DFT results

hydroxylated m-HfO2(001) slab with 7.6 bridge-bonded OH per nm² of surface, B atom (in B2H6; bonded to 4 H) of reacted B2H6 (rearranged), adsorbed at a surface density of 0.95 × 10¹⁴ per cm²
functional: r2SCAN+rVV10
remark: other products may be lower
smallest bond length d(B–H): 1.20 Å
longest B–H bond: 1.29 Å
height above the topmost non-hydrogen atom of the adsorbate-free surface: 1.8 Å